* PtPdSi (space group F-43m): PBE lattice constant a 5.734 angstrom
* CdHg5Te6 (space group P1): PBEsol lattice constant a 4.530 angstrom, unit-cell parameter b 7.796 angstrom, c-axis length 11.07 angstrom
* Cd3Zn3S5Te (space group P3m1), Al_{Zn} (site 1 of 3), 1 in every 9 substituted: PBE lattice constant a 4.129 angstrom, c-axis length 20.22 angstrom, average of the 4 shortest interatomic distances from the doping site 2.348 angstrom, relative change in volume per atom 1.104 %
* Ru2Al3 (space group I4/mmm): PBE lattice constant a 3.101 angstrom, c-axis length 14.34 angstrom
* ordered Si0.5Ge0.5 (space group Cm): PBEsol lattice constant a 9.559 angstrom, unit-cell parameter b 3.916 angstrom, c-axis length 15.21 angstrom
* ZnAuGe2 (space group Pmn21): PBE lattice constant a 4.016 angstrom, unit-cell parameter b 6.538 angstrom, c-axis length 5.789 angstrom, ρ 8.905 g cm⁻³, ⟨d_NN⟩ 2.663 angstrom, shortest interatomic distance 2.601 angstrom
* ordered Ge1.5Si1.5N4 (space group R-3m): PBE lattice constant a 5.694 angstrom, c-axis length 13.94 angstrom
* PdZnAl4 (space group R-3m): PBEsol lattice constant a 4.161 angstrom, c-axis length 20.58 angstrom, ρ 4.517 g cm⁻³, ⟨d_NN⟩ 2.531 angstrom, shortest interatomic distance 2.512 angstrom
* Li2GaAlO4 (space group C2/m): PBEsol lattice constant a 9.686 angstrom, unit-cell parameter b 2.856 angstrom, c-axis length 4.960 angstrom
* AgLi5AlSn (space group R3m), In substituting for Ag, 1 in 4: PBEsol lattice constant a 4.585 angstrom, c-axis length 22.51 angstrom, average of the 14 shortest interatomic distances from the doping site 3.043 angstrom, relative change in volume per atom 1.635 %
* HfZr2N3 (space group C2/m), O_{N} (site 1 of 2), doped with 5.56% oxygen: PBEsol lattice constant a 5.552 angstrom, unit-cell parameter b 9.617 angstrom, c-axis length 5.568 angstrom, average of the 6 shortest interatomic distances from the doping site 2.347 angstrom, relative change in volume per atom 0.113 %
* ZrTiCoSi2 (space group I-4m2), Ta_{Ti}, doped with 11.1% tantalum: PBEsol lattice constant a 3.759 angstrom, c-axis length 10.63 angstrom, average of the 8 shortest interatomic distances from the doping site 2.561 angstrom, relative change in volume per atom 0.447 %
* TaB2 (space group Cmmm): PBE lattice constant a 3.102 angstrom, unit-cell parameter b 5.368 angstrom, c-axis length 3.327 angstrom, ρ 12.14 g cm⁻³, ⟨d_NN⟩ 2.007 angstrom, avg. distance from Ta to its 12 NNs 2.444 angstrom [experimental value: TaB2 (AlB2 type, P6/mmm): density 12.6 g/cm³ (X-ray)]
* ilmenite CdSnO3 (space group R-3): PBEsol lattice constant a 5.482 angstrom, c-axis length 14.96 angstrom, ρ 7.144 g cm⁻³, ⟨d_NN⟩ 2.091 angstrom, shortest interatomic distance 2.059 angstrom [experimental value: a = 5.453, c = 14.96 Å (ilmenite, 298 K); CdSnO3 (perovskite type, Pnma): density 7.615 g/cm³ (X-ray cell volume)]
* Ni4AgCuSn2 (space group R-3m), Co substituting for Ni (next to 1 Ag, 3 Cu, 6 Ni and 4 Sn), under +1.6% of biaxial strain in the (0001) plane ({111} on the underlying cubic axes), 6.25% Co: PBE lattice constant a 4.370 angstrom, c-axis length 20.97 angstrom, average of the 14 shortest interatomic distances from the doping site 2.810 angstrom, relative change in volume per atom -0.034 %
* D023 HfAl3, Zr_{Hf}, doped with 12.5% zirconium: PBE lattice constant a 3.998 angstrom, c-axis length 17.24 angstrom, average of the 12 shortest interatomic distances from the doping site 2.910 angstrom, relative change in volume per atom 0.217 %